## SrCa2Se3 [P-3m1], substitutional La impurity at the Ca site, under the most favorable growth conditions for the defect
r²SCAN+rVV10 with HSE06 band edges results
defect formation energy at mid-gap: -0.74 eV

## orthorhombic YF3 [Pnma], (010) surface, ending in F over YF, from the bulk band edges
r2SCAN results
VBM depth below vacuum: 9.66 eV

## BTO [C222_1], (001) facet, BaO2 (out of BaO3) termination above Ti, from the bulk band edges
r2SCAN results
VBM depth below vacuum: 4.70 eV

## ZnSO4 [Pnma], (100) surface, ending in O over S and 3 O, from the bulk band edges
HSE06 results
EA: 4.71 eV